1. rhombohedral Sb2SeS2 [R-3m]: r2SCAN + SOC (remark: The undoped crystal's own electrons and holes change the coefficient by 10 μV/K or more up to 10¹⁸ per cm³ at 600 K and up to 10¹⁹ at 900 K, and the second set's often at heavier doping and lower temperature too. Those values, of which some even have their sign reversed, hang on the gap, and on giving electrons and holes the same relaxation time. r2SCAN usually makes a gap too narrow. HSE06 gives these bands a gap of 0.76 eV) undoped thermopower S at room temperature with relaxation time inversely proportional to the DOS -897 μV K⁻¹, undoped thermopower S at 600 K with relaxation time inversely proportional to the DOS -464 μV K⁻¹, undoped thermopower S at 900 K with relaxation time inversely proportional to the DOS -312 μV K⁻¹
2. BaYAgSe3 [Cmcm]: r2SCAN + SOC undoped thermopower S at 900 K with relaxation time inversely proportional to the DOS -231 μV K⁻¹
3. monoclinic GaCa2GeP [P2_1/m]: r2SCAN + SOC (remark: The undoped crystal's own electrons and holes change the coefficient by 10 μV/K or more up to 10¹⁹ per cm³ at 300 K, up to 10¹⁹ at 600 K and up to 10²⁰ at 900 K, and the second set's often at heavier doping and lower temperature too. Those values hang on the gap, and on giving electrons and holes the same relaxation time. r2SCAN usually makes a gap too narrow. HSE06 gives these bands a gap of 0.34 eV) undoped thermopower S at room temperature with relaxation time inversely proportional to the DOS 181 μV K⁻¹, undoped thermopower S at 600 K with relaxation time inversely proportional to the DOS 126 μV K⁻¹, undoped thermopower S at 900 K with relaxation time inversely proportional to the DOS 101 μV K⁻¹
4. monoclinic GaInZnTe2Se2 [C2]: r2SCAN + SOC undoped thermopower S at 600 K with relaxation time inversely proportional to the DOS -710 μV K⁻¹, undoped thermopower S at 900 K with relaxation time inversely proportional to the DOS -569 μV K⁻¹